DFT results

HSEsol gives the (110) facet of Sc2TiZn3 (P4/mmm) (4.6 Å film) a theoretical band gap E_g of 0.00 eV.
r2SCAN predicts that the (100) facet of Pt2Cu (Cmcm) (7.5 Å film) has a N(E) within ~0.2 eV of E_F of 1.066 states/eV per atom.